Computed values

When the (010) surface plane of AgZnInTe3 [#8] (4.5 Å film) is calculated with PET-OMat-S (machine-learned potential), the surface energy is 0.18 J/m2. When the (11-20) surface plane of KLiMnCl6 [#149] (12.5 Å film) is calculated with hybrid DFT (HSE06) (remark: doubtful: the cell's symmetry or starting geometry may have kept it from a lower structure), the computed band gap is 0.43 eV. When the point defect Cd_Ag in γ-CuTi-type TiAg (1 in 16) is calculated with DFT (PBEsol), the density of states within about 0.4 eV of the Fermi level is 0.596 states/eV per atom. We ran WC on the point defect Cd_Ga in Ba2InGaO5 [#46] (1 in 4) (remark: doubtful: it includes the strain energy of another functional's geometry) and found that its substitution energy is 3.84 eV. We ran DFT (PBEsol) on Ta2WAl [P4/mmm] and found that its bulk modulus is 207 GPa. When the point defect C_N in FePdNi2N [#123] (1 in 6) is calculated with SevenNet-0 (machine-learned potential), the substitution energy is -0.16 eV. We ran DFT-LDA on the (010) surface of Ba2AuSe [Pmmn] (13.1 Å film) (remark: doubtful: it includes the strain energy of another functional's geometry) and found that its surface energy is 0.51 J/m2. When the (001) surface plane of Pu [#70] (10.5 Å film) is calculated with hybrid DFT (HSE06), the computed band gap is 0.00 eV. Measurements on bulk Pu (γ, orthorhombic, Fddd) find a band gap of 0 eV (metallic, no gap). When the (010) surface of TaNbAsP [Cm] (6.7 Å film) is calculated with DFT (r2SCAN), the surface energy is 2.51 J/m2. When the (110) surface plane of CoPtNi2Al2 [#99] (6.0 Å film) is calculated with DFT (r2SCAN), the net magnetic moment is 0.36 μB/atom. We ran DFT (PBEsol) on the (110) surface of Sc5ZrAu4 [P4/mmm] (7.0 Å film) and found that its work function is 3.55 eV. We ran DFT (PBEsol) on the (110) surface plane of Ti5CN4 [#139] (6.3 Å film) and found that its density of states within about 0.2 eV of the Fermi level is 0.348 states/eV per atom. We ran DFT (PBEsol) on a freestanding sheet of PdGeS3 (remark: doubtful: this method may have relaxed the cell to another structure than the given one) and found that its electron affinity is 4.59 eV. We ran DFT (r2SCAN) on the (110) surface plane of Ti5Fe4Rh [#123] (8.3 Å film) (remark: doubtful) and found that its surface energy is 2.27 J/m2. When a sheet of MgCdI4 [P2/m] (1 layer) is calculated with DFT-LDA, the electron affinity is 3.90 eV. We ran r2SCAN-L on Ba2CaB2Se5S [#1] (remark: doubtful: it includes the strain energy of another functional's geometry) and found that its energy of mixing from Ba2CaB2S6 and Ba2CaB2Se6 in the C2/m structure is 1.743 meV/atom. When the point defect Sn_Ga in Y2GaSi2 [#127] (1 in 6) is calculated with hybrid DFT (HSE06), the substitution energy is 0.26 eV. We ran HSE06+D3(BJ) on ordered GaTe0.25Se0.75 [#11] and found that its computed widest gap near the Fermi level is 1.597 eV and its computed gap between filled and empty levels is 1.597 eV. We ran DFT (PBEsol) on the (100) surface plane of Cu2Ge3O8 [#12] (9.6 Å film) (remark: not the ground state) and found that its net magnetic moment is 0.15 μB/atom. We ran DFT (PBEsol) on the (110) surface plane of L21 TiNi2Ga (6.2 Å film) and found that its density of states within about 0.2 eV of the Fermi level is 0.679 states/eV per atom. We ran rVV10 on Ti2ZrMoS8 [C2/m] and found that its formation energy is -1.28 eV/atom. We ran SG4 on the point defect Al_Zn in LaPt2ZnSi [#129] (25% Al) and found that its density of states within about 0.4 eV of the Fermi level is 0.685 states/eV per atom. We ran DFT (PBEsol) on Sb substituting for Bi in In2PBi [I-42d] (1 in 8) (remark: doubtful: the k-points may have missed a band edge, or a crossing of bands) and found that its computed gap between filled and empty levels is 0.000 eV. We ran DFT (PBEsol) on Se substituting for P in SrMgPd5P2 [P4/mmm] (1 in 8) and found that its substitution energy is 0.50 eV.